Relaxed structures from a DFT study of the Al vacancy at the Al core of the 90° Shockley partial in AlAs (F-43m)

They can include metastable forms and reference structures, such as a clean host or a free molecule. Learned potentials proposed many of the starting structures, and made any amorphous part.

The defect in the dipole's cell (Al287As288, charge +1), relaxed in r2SCAN:
575
Lattice="19.6482 -19.728 0.0167 22.0094 19.728 -0.0284 0 0 16.0645" pbc="T T T"
As 10.991 -10.282 0.021
As 17.982 -10.271 0.008
Al 20.306 -9.452 0.006
As 20.337 -6.988 0.01
As 27.23 -6.987 0.01
Al 22.657 -6.162 0.007
Al 29.541 -6.204 0.03
Al 8.664 -6.094 0.01
As 22.778 -3.696 0.005
As 29.607 -3.737 0.024
As 8.636 -3.61 0.005
Al 25.1 -2.862 -0.003
Al 10.978 -2.725 0.041
Al 13.578 0.537 0.036
As 35.491 2.829 0.003
As 14.184 2.927 0.001
As 21.136 2.868 -0.004
Al 16.527 3.682 0.018
Al 23.479 3.712 -0.005
As 16.686 6.139 0.02
As 30.646 6.108 0.038
As 9.872 6.23 -0.003
As 23.614 6.172 0.002
Al 12.161 7.015 0.006
Al 18.995 6.969 0.01
Al 25.95 6.991 0.005
Al 32.989 6.957 0.002
As 12.161 9.449 0.013
As 19.052 9.43 0.012
As 26.006 9.461 -0.001
Al 14.464 10.23 0.04
Al 21.357 10.274 -0.001
Al 28.338 10.292 0.009
As 21.341 12.741 -0.009
As 28.343 12.772 -0.009
Al 16.734 13.488 0
Al 23.653 13.573 -0.016
Al 30.626 3.626 0.098
As 14.441 12.676 0.082
Al 31.929 -3.014 0.234
As 10.893 -0.242 0.177
As 32.488 -0.605 0.745
As 34.797 -0.614 1.743
As 28.831 -0.468 1.945
As 14.954 -0.376 1.932
As 7.181 -0.315 1.942
Al 24.315 0.428 1.934
Al 39.383 0.433 1.937
Al 6.522 3.778 1.948
As 22.077 19.315 1.92
As 17.013 -16.845 1.996
Al 19.33 -16.017 1.992
As 19.194 -13.559 2.005
As 26.078 -13.509 1.989
Al 14.486 -12.769 2.014
Al 21.506 -12.738 1.999
As 14.477 -10.285 2.011
As 21.459 -10.278 2.01
As 28.337 -10.243 2.011
Al 23.766 -9.452 2.007
Al 30.654 -9.5 2.025
Al 9.827 -9.425 2.031
Al 16.813 -9.448 2.016
As 30.647 -7.069 2.026
As 16.846 -6.974 2.018
As 23.788 -6.992 2.013
As 9.849 -6.932 2.02
Al 19.186 -6.159 2.016
Al 26.094 -6.175 2.013
Al 12.204 -6.125 1.99
As 5.093 -3.652 2.014
As 12.282 -3.658 1.953
As 19.301 -3.693 2.015
As 26.186 -3.713 2.007
Al 35.163 -3.046 2.017
Al 21.643 -2.864 2.005
Al 28.495 -2.928 2.021
Al 7.429 -2.785 2.016
Al 14.661 -2.834 2.003
As 21.948 -0.409 1.977
Al 4.749 0.446 1.953
Al 17.329 0.417 1.974
As 4.269 2.876 1.974
As 17.683 2.86 2.007
As 24.656 2.876 1.992
Al 34.208 3.577 2.016
Al 20.007 3.696 2.004
Al 27.032 3.677 2.002
As 27.124 6.146 2.008
As 34.154 6.072 1.999
As 13.266 6.198 2.032
As 20.147 6.155 2.013
Al 8.714 7.05 1.974
Al 15.575 6.972 2.032
Al 22.462 6.996 2.009
Al 29.475 6.951 2.047
As 15.607 9.421 2.042
As 29.51 9.438 2.018
As 22.52 9.461 2.008
Al 17.905 10.248 2.02
Al 24.84 10.293 2.005
As 17.881 12.706 2.017
As 24.835 12.763 1.995
Al 20.173 13.55 1.998
Al 27.161 13.603 1.997
As 20.071 16.013 1.979
Al 22.364 16.855 1.966
Al 32.941 -6.297 2.131
As 10.878 2.999 2.055
Al 13.188 3.752 2.055
As 31.763 2.78 2.154
As 32.9 -3.86 2.272
Al 31.07 0.412 2.475
Al 10.651 0.59 2.472
As 3.532 -0.409 3.924
As 38.168 -0.418 3.896
Al 1.19 0.425 3.95
Al 27.668 0.416 3.899
Al 35.774 0.417 3.877
As 20.471 -16.854 4.002
Al 22.766 -16.019 4.001
As 15.692 -13.569 4.017
As 22.642 -13.565 4.013
Al 18.021 -12.741 4.015
Al 24.933 -12.73 4.013
As 10.993 -10.297 4.032
As 17.984 -10.275 4.02
As 24.888 -10.281 4.021
Al 20.308 -9.455 4.02
Al 27.185 -9.471 4.021
Al 13.325 -9.436 4.026
As 13.349 -6.953 4.025
As 20.336 -6.99 4.022
As 27.182 -7.034 4.025
Al 29.5 -6.326 4.032
Al 22.655 -6.164 4.02
Al 15.695 -6.128 4.031
Al 8.693 -6.05 4.029
As 29.489 -3.908 4.013
As 36.306 -3.765 4.045
As 15.789 -3.651 4.042
As 22.765 -3.7 4.016
As 8.725 -3.528 4.023
Al 3.834 -2.865 4
Al 11.199 -2.888 4.019
Al 18.163 -2.856 4.028
Al 25.085 -2.875 4.011
As 18.434 -0.401 4.025
As 25.353 -0.416 3.98
Al 20.812 0.42 4.002
Al 8.132 0.677 4.037
As 28.189 2.837 4.033
As 14.321 2.883 4.03
As 21.154 2.87 4.008
As 35.475 2.857 4.001
As 7.558 3.052 4.005
Al 16.617 3.703 4.037
Al 23.494 3.705 4.002
Al 37.824 3.697 3.974
Al 9.814 3.929 4.024
As 16.711 6.156 4.037
As 23.624 6.169 4.011
As 9.837 6.339 4.011
Al 32.99 6.942 4.015
Al 12.156 7.041 4.03
Al 19.016 6.978 4.025
Al 25.958 6.993 4.013
As 19.056 9.434 4.023
As 12.156 9.475 4.03
As 26.016 9.467 4.01
Al 21.358 10.273 4.016
Al 28.35 10.304 4.019
As 21.333 12.735 4.006
As 28.367 12.793 4.003
Al 16.736 13.505 4.033
Al 23.641 13.564 3.998
As 23.536 16.025 3.978
Al 18.908 16.854 3.976
As 11.966 -0.553 4.098
Al 14.167 0.432 4.093
Al 30.611 3.619 4.149
As 30.64 6.1 4.079
Al 14.471 10.22 4.056
As 14.46 12.655 4.096
Al 31.702 -3.037 4.274
As 31.175 -0.619 4.807
Al 10.453 0.63 5.51
As 28.856 -0.613 5.779
As 34.829 -0.477 5.917
As 6.873 -0.388 5.909
Al 39.351 0.422 5.919
As 22.07 19.321 5.937
As 16.987 -16.854 6.016
Al 19.311 -16.027 6.018
As 19.181 -13.568 6.027
As 26.061 -13.509 6.042
Al 14.525 -12.736 6.033
Al 21.494 -12.745 6.029
As 14.499 -10.267 6.034
As 21.449 -10.285 6.032
As 28.33 -10.226 6.042
Al 23.756 -9.46 6.034
Al 9.827 -9.437 6.039
Al 16.83 -9.44 6.031
As 16.861 -6.971 6.033
As 23.772 -7.003 6.034
As 9.845 -6.947 6.035
Al 19.196 -6.155 6.033
Al 26.08 -6.204 6.037
As 26.147 -3.752 6.03
As 5.035 -3.696 6.008
As 19.313 -3.691 6.033
Al 28.459 -3.034 6.01
Al 21.651 -2.862 6.028
Al 35.143 -2.942 6.035
Al 7.351 -2.822 5.997
As 21.935 -0.406 6.024
Al 4.565 0.424 5.969
Al 24.28 0.439 6.004
As 4.218 2.873 6.005
As 17.729 2.862 6.042
As 24.635 2.885 6.022
As 10.943 2.99 5.962
Al 20.039 3.697 6.029
Al 26.999 3.696 6.019
Al 34.288 3.687 6.047
Al 6.469 3.774 6.033
Al 13.248 3.75 6.031
As 34.204 6.149 6.022
As 13.28 6.197 6.023
As 20.16 6.158 6.031
As 27.112 6.159 6.028
Al 15.587 6.982 6.047
Al 22.472 6.99 6.022
Al 8.693 7.069 6.026
As 29.504 9.444 6.033
As 22.517 9.453 6.022
Al 17.911 10.243 6.033
Al 24.836 10.276 6.018
As 17.89 12.695 6.029
As 24.814 12.741 6.006
Al 20.174 13.557 6.012
Al 27.134 13.568 6.003
As 20.064 16.021 5.989
Al 22.357 16.859 5.982
Al 30.649 -9.481 6.055
As 30.646 -7.045 6.06
Al 32.951 -6.288 6.115
Al 12.198 -6.126 6.058
As 12.268 -3.65 6.091
Al 14.665 -2.809 6.083
Al 17.367 0.414 6.103
Al 29.461 6.967 6.063
As 15.61 9.428 6.062
As 32.921 -3.848 6.198
As 15.011 -0.36 6.23
As 31.947 2.832 6.172
Al 32.606 0.455 6.482
As 10.128 -0.451 7.669
Al 27.905 0.422 7.916
Al 35.994 0.395 7.88
As 20.466 -16.859 8.032
Al 22.762 -16.025 8.043
As 15.694 -13.567 8.045
As 22.647 -13.565 8.041
Al 18.021 -12.739 8.041
As 17.983 -10.273 8.042
As 24.905 -10.258 8.048
Al 20.306 -9.451 8.042
Al 13.327 -9.447 8.05
As 20.337 -6.985 8.044
Al 8.613 -6.161 8.039
Al 22.656 -6.158 8.043
As 36.299 -3.789 8.024
As 8.525 -3.704 8.019
As 22.775 -3.691 8.039
Al 3.836 -2.871 8.022
Al 25.098 -2.859 8.032
Al 10.837 -2.819 7.96
As 3.54 -0.412 8.036
As 25.508 -0.409 7.954
As 38.312 -0.429 7.964
Al 1.178 0.417 8.009
Al 7.885 0.401 7.98
Al 20.826 0.421 8.05
As 35.493 2.827 8.038
As 7.624 2.871 7.983
As 21.154 2.87 8.048
As 28.219 2.859 8.006
As 14.377 3.004 8.044
Al 23.488 3.709 8.037
Al 37.825 3.7 8.014
Al 9.858 3.807 7.985
Al 16.659 3.756 8.047
As 9.843 6.244 8.002
As 23.614 6.167 8.038
Al 12.151 7.012 8.026
Al 19.037 7.003 8.041
Al 25.947 6.979 8.039
Al 32.989 6.951 8.033
As 12.154 9.447 8.031
As 25.992 9.443 8.032
As 19.066 9.456 8.044
Al 21.367 10.283 8.03
Al 28.322 10.259 8.041
As 21.335 12.745 8.022
As 28.301 12.725 8.018
Al 16.734 13.49 8.032
Al 23.643 13.567 8.014
As 23.535 16.029 7.995
Al 18.912 16.833 8.005
Al 24.937 -12.712 8.055
As 10.992 -10.291 8.052
Al 27.206 -9.435 8.056
As 13.366 -6.972 8.053
As 27.228 -6.982 8.05
Al 29.541 -6.203 8.063
Al 15.71 -6.148 8.053
As 15.824 -3.684 8.067
As 29.608 -3.735 8.055
Al 18.183 -2.87 8.056
As 18.49 -0.422 8.099
Al 30.624 3.624 8.129
As 30.644 6.104 8.069
As 16.74 6.198 8.051
Al 14.46 10.232 8.07
As 14.44 12.678 8.112
Al 31.93 -3.014 8.265
Al 13.881 0.613 8.278
As 32.492 -0.605 8.776
Al 11.524 0.629 9.339
As 34.8 -0.616 9.776
As 17.01 -16.849 10.042
Al 19.325 -16.02 10.045
As 19.192 -13.562 10.047
As 26.093 -13.562 10.041
Al 21.502 -12.74 10.049
As 21.458 -10.279 10.048
As 28.342 -10.273 10.05
As 23.788 -6.989 10.05
As 9.845 -6.94 10.042
Al 12.179 -6.05 10.016
As 5.034 -3.695 10.036
As 26.187 -3.711 10.041
As 12.212 -3.545 9.956
Al 21.652 -2.864 10.048
Al 7.356 -2.848 10.045
Al 14.643 -2.804 10.047
As 28.832 -0.468 9.974
As 21.973 -0.411 10.04
Al 24.33 0.429 9.98
Al 39.385 0.43 9.993
As 4.281 2.864 10.023
As 24.659 2.877 10.037
As 10.963 2.982 9.955
Al 34.206 3.576 10.05
Al 6.564 3.71 10.013
Al 27.034 3.676 10.04
Al 13.214 3.842 10.006
As 27.124 6.144 10.044
As 34.152 6.071 10.034
As 13.287 6.27 10.046
Al 8.727 7.012 10.03
Al 22.462 6.991 10.046
As 22.512 9.454 10.042
Al 24.831 10.278 10.038
As 24.812 12.743 10.026
Al 20.176 13.555 10.035
Al 27.133 13.568 10.026
As 20.072 16.016 10.017
Al 22.364 16.854 10.01
As 22.081 19.314 10.003
Al 14.485 -12.774 10.055
As 14.479 -10.291 10.06
Al 16.816 -9.456 10.054
Al 30.653 -9.508 10.054
Al 9.828 -9.429 10.06
Al 23.764 -9.449 10.054
As 30.647 -7.075 10.055
As 16.854 -6.986 10.063
Al 19.191 -6.165 10.057
Al 26.095 -6.174 10.053
As 19.313 -3.701 10.066
Al 35.165 -3.048 10.051
Al 28.497 -2.928 10.053
As 7.071 -0.391 10.126
Al 4.694 0.422 10.061
Al 17.358 0.411 10.121
As 17.697 2.862 10.07
Al 20.012 3.695 10.058
As 20.15 6.155 10.052
Al 29.475 6.947 10.081
Al 15.597 7.006 10.056
As 15.617 9.448 10.072
As 29.509 9.432 10.051
Al 17.914 10.263 10.053
As 17.884 12.717 10.051
Al 32.941 -6.3 10.163
As 15.017 -0.379 10.209
As 31.761 2.78 10.186
As 32.901 -3.863 10.304
Al 31.072 0.411 10.504
As 11.055 -0.225 11.669
As 38.158 -0.421 11.938
Al 27.68 0.416 11.935
Al 35.768 0.416 11.912
As 20.495 -16.855 12.048
Al 22.799 -16.029 12.049
As 13.328 -6.908 12.044
Al 8.671 -6.085 12.048
As 29.491 -3.914 12.045
As 8.666 -3.597 12.025
Al 25.091 -2.874 12.047
Al 11.028 -2.688 11.957
As 25.37 -0.417 12.02
Al 1.22 0.425 12.033
Al 8.492 0.529 11.985
As 7.734 2.895 11.996
As 14.199 2.924 12.045
As 35.47 2.855 12.037
Al 23.489 3.703 12.047
Al 37.819 3.694 12.014
As 9.882 6.223 12.024
Al 32.989 6.948 12.049
Al 25.953 6.988 12.05
As 26.008 9.459 12.045
As 21.333 12.733 12.042
As 28.347 12.773 12.031
Al 23.643 13.561 12.036
As 23.544 16.024 12.02
Al 18.908 16.852 12.015
As 15.69 -13.574 12.055
As 22.657 -13.573 12.053
Al 24.956 -12.751 12.053
Al 18.017 -12.744 12.052
As 10.99 -10.289 12.066
As 17.985 -10.281 12.057
As 24.897 -10.297 12.055
Al 20.307 -9.458 12.055
Al 27.196 -9.489 12.059
Al 13.311 -9.405 12.054
As 20.341 -6.997 12.058
As 27.187 -7.048 12.058
Al 29.502 -6.333 12.065
Al 22.657 -6.164 12.056
Al 15.689 -6.129 12.064
As 36.306 -3.766 12.081
As 15.773 -3.664 12.072
As 22.774 -3.703 12.053
Al 3.848 -2.875 12.05
Al 18.151 -2.864 12.066
As 3.575 -0.417 12.061
As 18.471 -0.414 12.123
Al 20.835 0.418 12.069
Al 13.598 0.516 12.073
As 28.194 2.839 12.069
As 21.147 2.868 12.064
Al 16.529 3.685 12.053
Al 9.993 3.775 12.091
As 16.689 6.145 12.064
As 30.641 6.103 12.115
As 23.619 6.166 12.051
Al 12.158 7.047 12.06
Al 18.997 6.969 12.055
As 19.051 9.429 12.057
As 12.154 9.479 12.061
Al 14.471 10.22 12.09
Al 21.354 10.269 12.05
Al 28.34 10.292 12.051
As 14.46 12.655 12.13
Al 16.736 13.504 12.069
Al 30.613 3.622 12.183
Al 31.703 -3.04 12.306
As 31.178 -0.621 12.837
As 28.863 -0.616 13.813
As 34.821 -0.48 13.949
As 16.992 -16.854 14.049
Al 19.318 -16.027 14.049
As 12.171 -3.525 14.042
Al 28.463 -3.036 14.042
Al 7.431 -2.819 14.037
As 7.259 -0.351 13.975
Al 4.81 0.437 14.012
Al 24.301 0.439 14.044
Al 39.345 0.422 13.956
As 10.942 2.711 14.037
As 4.323 2.869 14.024
Al 6.609 3.706 14.014
Al 13.068 3.779 14.044
Al 8.752 7.012 14.039
As 24.831 12.754 14.042
Al 20.176 13.555 14.048
Al 27.158 13.589 14.04
As 20.071 16.02 14.026
Al 22.366 16.857 14.023
As 22.061 19.315 13.981
As 19.184 -13.568 14.06
As 26.116 -13.562 14.05
Al 14.519 -12.729 14.061
Al 21.498 -12.747 14.056
As 14.493 -10.257 14.053
As 21.452 -10.287 14.063
As 28.35 -10.27 14.067
Al 23.759 -9.461 14.057
Al 30.655 -9.489 14.092
Al 9.828 -9.422 14.075
Al 16.827 -9.441 14.062
As 30.647 -7.052 14.095
As 16.86 -6.977 14.061
As 23.775 -7.006 14.064
As 9.842 -6.93 14.063
Al 32.951 -6.292 14.15
Al 19.195 -6.164 14.063
Al 26.083 -6.207 14.065
Al 12.165 -6.033 14.053
As 26.151 -3.755 14.062
As 5.09 -3.668 14.051
As 19.315 -3.704 14.061
Al 21.653 -2.869 14.061
Al 35.14 -2.944 14.069
Al 14.578 -2.816 14.068
As 14.739 -0.35 14.099
As 21.968 -0.417 14.067
Al 17.209 0.424 14.076
As 17.637 2.858 14.069
As 24.641 2.885 14.058
Al 19.979 3.686 14.062
Al 27.004 3.7 14.054
Al 34.284 3.69 14.08
As 20.134 6.148 14.064
As 13.273 6.218 14.061
As 27.115 6.163 14.063
As 34.201 6.153 14.055
Al 15.574 6.978 14.076
Al 22.455 6.986 14.057
Al 29.463 6.974 14.099
As 15.611 9.426 14.096
As 22.515 9.453 14.057
As 29.506 9.454 14.067
Al 17.909 10.24 14.066
Al 24.837 10.283 14.053
As 17.892 12.693 14.064
As 32.918 -3.851 14.232
As 31.945 2.833 14.205
Al 32.602 0.455 14.515
Al 27.912 0.421 15.95
Al 35.984 0.396 15.909
As 20.496 -16.853 16.046
Al 22.8 -16.026 16.039
Al 24.954 -12.717 16.038
As 13.352 -6.949 16.037
As 15.796 -3.673 16.05
As 3.616 -0.397 16.005
As 18.438 -0.42 16.036
As 25.519 -0.413 15.99
As 38.296 -0.433 15.99
Al 1.223 0.425 16.009
Al 20.795 0.42 16.043
Al 8.381 0.531 15.975
As 7.699 2.912 16.047
As 28.224 2.859 16.038
Al 37.822 3.704 16.04
Al 9.956 3.788 15.951
As 23.566 16.039 16.031
Al 18.909 16.831 16.036
As 15.692 -13.562 16.07
As 22.663 -13.566 16.056
Al 18.019 -12.736 16.068
As 24.912 -10.262 16.06
Al 13.322 -9.429 16.061
Al 27.214 -9.441 16.065
Al 15.7 -6.139 16.064
As 36.297 -3.791 16.056
Al 3.878 -2.857 16.057
Al 18.162 -2.874 16.061
